DFT results

DFT (PBEsol) predicts that Hf0.5Zr0.5O2 in the polar orthorhombic Pca2_1 phase ((001) growth plane, -2% biaxial strain, disorder represented by a single quasi-random Hf16Zr16O64 supercell) (remark: not checked against measurements) has a ⟨ε^S⟩, static relative permittivity of 22.6, an ε⊥ (static, normal to the film plane, fixed strain) of 23.7, an orientationally averaged ε∞ of 5.34, a long-axis (a) static dielectric constant, strain-clamped of 19.8, a static dielectric tensor component ε22 at constant strain of 24.2 and an ε33^S (static, polar axis c) of 23.7.

r²SCAN+rVV10 predicts that HfO2 (polar orthorhombic Pca2₁) doped with Y on 6.25% of the cation sublattice and charge-balanced by vacancies on 1.56% of O sites ((111) growth plane, +1% biaxial strain, disorder represented by a single quasi-random Hf30Y2O63 supercell) (remark: not checked against measurements) has a ⟨ε^S⟩, static relative permittivity of 22.1, an ε⊥ (static, normal to the film plane, fixed strain) of 21.2, an orientationally averaged ε∞ of 4.66, a long-axis (a) static dielectric constant, strain-clamped of 19.3, a static dielectric tensor component ε22 at constant strain of 23.5 and an ε33^S (static, polar axis c) of 23.6.

DFT-LDA gives yttrium-doped ZrO2, monoclinic P21/c polymorph, 6.25% cation-site substitution, 1.56% of O sites vacant as compensation (+2% biaxial strain relative to the polar phase's (001) plane, lowest-energy orientation for this phase, one Zr30Y2O63 SQS cell) (remark: not checked against measurements) a ⟨ε^S⟩, static relative permittivity of 18.9, a strain-clamped static permittivity along the film normal, with both the long axis and the twofold axis in the plane of the film of 21.2, an orientationally averaged ε∞ of 5.17, a minimum principal value of the static relative permittivity tensor at fixed strain of 16.4, an ε2^S (static, ε1^S ≤ ε2^S ≤ ε3^S, principal values) of 19.2 and a maximum principal static dielectric constant, strain-clamped of 21.2.

DFT-LDA gives polar orthorhombic (Pca21) HfO2 with Ca on 3.12% of the cation sites and compensating vacancies on 1.56% of the O sites (stress-free, one quasi-random Hf31CaO63 cell) a ⟨ε^S⟩, static relative permittivity of 21.0, a long-axis (a) static dielectric constant, strain-clamped of 18.9, a static dielectric tensor component ε22 at constant strain of 22.7 and an ε33^S (static, polar axis c) of 21.4.